Within AM05, ordered Sc0.75Al0.25N [No. 47] ((100)-plane biaxial strain: +1.5%) is found to have a lowest optical phonon frequency at Γ (imaginary shown as negative) of -89.00 cm⁻¹.